formula, case, theory, remark, result
2×1-reconstructed clean Si(001) surface at +3.0% biaxial in-plane strain, "reaction AsH3(g) → AsH2* + H* (dissociative adsorption) at the two atoms of one dimer (bare Si and bare Si), 2.51 nm² cell", RPBE//r2SCAN+rVV10, r2SCAN+rVV10 missed its lab check on barriers, activation barrier (from the adsorbed state) 0.48 eV; transition-state energy (relative to the separated reactants) 0.03 eV; reverse barrier 1.99 eV
"SiOCH model surface of methylated a-SiO2 (2.8 Si-CH3/nm², 1.4 OH/nm²)", "reaction tBuCOOH → C5H10O2(CH3)* (in which the surface's Si-C bond parts, with what it took from the surface in brackets; tBuCOOH = pivalic acid), 1.45 nm² cell", rev-vdW-DF2//r2SCAN+rVV10, r2SCAN+rVV10 missed its lab check on barriers; one patch of a glass that a learned potential made; the slab may have a lower form, activation barrier (from the adsorbed state) 3.25 eV; transition-state energy (relative to the separated reactants) 2.43 eV